Simulation summary

crystal, system, functional, remark, adsorption energy before reaction (negative if bound) [eV], reaction energy (from the separated reactants to the separated products) [eV], "reaction energy (from the separated reactants to the adsorbed products, before desorption) [eV]", desorption energy of the gaseous product [eV]
α-cristobalite SiO2(101) with 4.9 single silanols per nm², "reaction Zn-O-H* + ZnEt2 → Zn-O-ZnEt* + C2H6 (next cycle's ligand exchange; following O-H* + ZnMe2 → O-ZnMe* + CH4 and then O-ZnMe* + H2O → O-Zn(OH)* + CH4; the grafted Zn is bonded to one O and one OH of the surface), 1.63 nm² cell", rev-vdW-DF2//r²SCAN+rVV10, not checked against measurements; the reference surface relaxed to a lower form, -0.57, -1.09, -1.09, 0.01